Calculated properties

* PtRh2Y5 in Fmmm, no. 69: hybrid DFT (HSE06) electronic density of states near the Fermi level (within about 0.4 eV) 0.643 states/eV per atom